Crystal & Space group & expt. & Method & Result \\
\hline
tetragonal Au-Pt-Ga compound Au$_{3}$PtGa$_{4}$ & P4/mmm & - & r2SCAN & mass density 13.29 g cm⁻³; ⟨d$_{NN}$⟩ 2.760 Å; a-axis lattice constant 3.436 Å; Au-site bond distance averaged over the first neighbor shell 2.953 Å \\
trigonal indium aluminum nitride In$_{5}$AlN$_{6}$ & P3m1 & - & r2SCAN & mass density 6.441 g cm⁻³; ⟨d$_{NN}$⟩ 2.087 Å; a-axis lattice constant 3.470 Å; lattice constant c 16.93 Å; N-site bond length averaged over the 4 nearest neighbours 2.124 Å \\
triclinic CuMn$_{2}$As$_{2}$O$_{8}$ & P-1 & - & r2SCAN & mass density 4.558 g cm⁻³; ⟨d$_{NN}$⟩ 1.763 Å; a-axis lattice constant 5.092 Å; length of lattice vector b 5.448 Å; lattice constant c 6.803 Å; Mn-site bond length averaged over the 5 nearest neighbours 2.127 Å \\
chalcopyrite CdSiAs$_{2}$ & - & density 5.12 g/cm³ (chalcopyrite, 298 K, X-ray), a = 5.884, c = 10.882 Å (chalcopyrite, 298 K) & r2SCAN & mass density 5.029 g cm⁻³; ⟨d$_{NN}$⟩ 2.437 Å; a-axis lattice constant 5.920 Å; lattice constant c 10.94 Å; mean interatomic distance between cadmium and its 4 nearest neighbouring atoms 2.650 Å \\
monoclinic strontium tantalum oxide SrTa$_{2}$O$_{6}$ & C2/m & - & r2SCAN & mass density 6.811 g cm⁻³; ⟨d$_{NN}$⟩ 1.951 Å; a-axis lattice constant 10.01 Å; length of lattice vector b 3.870 Å; lattice constant c 7.571 Å; β angle of the conventional unit cell 114.9 degrees \\
rhombohedral Sr$_{2}$SeTe & R3m & - & r2SCAN & mass density 4.593 g cm⁻³; ⟨d$_{NN}$⟩ 3.210 Å; a-axis lattice constant 4.505 Å; lattice constant c 23.55 Å; minimum Sr–neighbor distance d$_{min}$ 3.157 Å \\
Hf2Pt3 & I4/mmm & - & PBEsol & mass density 18.09 g cm⁻³; ⟨d$_{NN}$⟩ 2.753 Å; a-axis lattice constant 3.447 Å; lattice constant c 14.56 Å; Hf-site bond length averaged over the 12 nearest neighbours 2.963 Å \\
tetragonal AuIn$_{2}$AsTe$_{2}$ & I-4m2 & - & r2SCAN & mass density 6.601 g cm⁻³; ⟨d$_{NN}$⟩ 2.700 Å; a-axis lattice constant 4.465 Å; lattice constant c 19.10 Å; Au-site bond length averaged over the 4 nearest neighbours 2.727 Å \\
hexagonal Be-Ti compound Be$_{5}$Ti & P6/mmm & - & r2SCAN & mass density 2.739 g cm⁻³; ⟨d$_{NN}$⟩ 2.187 Å; a-axis lattice constant 4.370 Å; lattice constant c 3.407 Å; Ti-site bond length averaged over the 18 nearest neighbours 2.688 Å \\
Ga3Al2AsP4 & Imm2 & - & r2SCAN & mass density 3.680 g cm⁻³; ⟨d$_{NN}$⟩ 2.377 Å; a-axis lattice constant 3.893 Å; length of lattice vector b 3.893 Å; lattice constant c 27.50 Å; P-site bond length averaged over the 4 nearest neighbours 2.372 Å \\
tetragonal AgCuTlInSe$_{4}$ & I-4 & - & r2SCAN & mass density 6.243 g cm⁻³; ⟨d$_{NN}$⟩ 2.501 Å; a-axis lattice constant 6.031 Å; lattice constant c 11.80 Å; mean interatomic distance between indium and its 4 nearest neighbouring atoms 2.624 Å; mean interatomic distance between thallium and its 4 nearest neighbouring atoms 2.718 Å \\
hexagonal indium antimonide In$_{2}$Sb & P6$_{3}$/mmc & - & r2SCAN & mass density 7.143 g cm⁻³; ⟨d$_{NN}$⟩ 3.157 Å; Sb-site bond length averaged over the 11 nearest neighbours 3.353 Å \\